{"formula": "rearranged configuration of F-bearing a-HfO2 after F-for-O substitution (3.3 O nm⁻², 2 F per O)", "case": "surface area of 1.20 nm² per cell", "xc": "r2SCAN+rVV10", "remark": "a rebuilt layer, which a real surface needn't reach; one patch of a glass that a learned potential made; the slab may be too thin", "Q_Bader (mean, before modification) of surface Hf that ends up bonded to 2 added F [e]": 2.73, "avg. Bader partial charge, surface Hf carrying 2 added F, after modification [e]": 2.81, "initial average length of the back bonds to fluorine and oxygen left intact by the modification, for surface hafnium that binds 2 of the introduced fluorine atoms [Å]": 2.104, "mean bond length of the unbroken Hf–F and Hf–O backbonds after surface modification (surface Hf bound to 2 of the added F atoms) [Å]": 2.109}